First-principles data

Pca2_1 ZrO2:(La,Y) with 3.12% La and 3.12% Y on the cation sublattice and 1.56% charge-compensating V_O on the O sublattice, stress-free, single Zr30LaYO63 special quasirandom structure, collective polarization reversal through the nonpolar tetragonal intermediate; r²SCAN+rVV10 (remark: not checked against measurements); ΔE_sw (switching barrier): 37.6 meV per formula unit; energy of the polarization-reversed state with respect to the starting state, for a fixed dopant arrangement: 27.1 meV per formula unit; half of the polarisation reversal 2P_s along the c-axis: 47.4 μC/cm²
polar orthorhombic ZrO2 with Ti substituting for 6.25% of the cations, ε = +1% (biaxial), (111) film, Zr30Ti2O64 SQS supercell, uniform P reversal along the tetragonal-mediated path; PBEsol (remark: not checked against measurements); ΔE_sw (switching barrier): 38.0 meV per formula unit; energy of the polarization-reversed state with respect to the starting state, for a fixed dopant arrangement: 4.7 meV per formula unit; half of the polarisation reversal 2P_s along the c-axis: 50.2 μC/cm²
Hf0.5Zr0.5O2 (polar orthorhombic Pca2₁) doped with Mg on 3.12% of the cation sublattice and charge-balanced by vacancies on 1.56% of O sites, Zr16Hf15MgO63 SQS (one configuration), (111) film strained biaxially by 0%, collective polarization reversal with role reversal of polar and spacer layers; HSE06 on r²SCAN+rVV10 geometries (remark: not checked against measurements); ΔE_sw (switching barrier): 55.1 meV per formula unit
polar orthorhombic (Pca21) Hf0.5Zr0.5O2 with Pb on 6.25% of the cation sites and compensating vacancies on 3.12% of the O sites, stress-free, one quasi-random Hf15Zr15Pb2O62 cell, uniform polarization reversal with the polar and spacer layers swapping roles; LDA (remark: not checked against measurements); ΔE_sw (switching barrier): 66.1 meV per formula unit; energy of the polarization-reversed state with respect to the starting state, for a fixed dopant arrangement: 58.8 meV per formula unit; half of the polarisation reversal 2P_s along the c-axis: 47.5 μC/cm²